Calculated properties

Formula & Case & Functional & Remark & Log10 of the equilibrium fractional coverage by the intact molecule, ignoring reactions (250 °C) \\
\hline
amorphous SiO2 surface with an OH density of 4.1 nm⁻² & HfCl4 adsorbed on a full inhibitor layer of 1,3-dimethylimidazol-2-ylidene (bound by IMe + H* → C5H9N2*; 0.7 per nm²), 1.45 nm² periodic slab, gas held at 10 Pa & transition-state theory on HSE06-D3(BJ)//r2SCAN+rVV10 & not checked against measurements; one patch of a glass that a learned potential made; the slab has a lower form; with estimated vibrations & 0.0 \\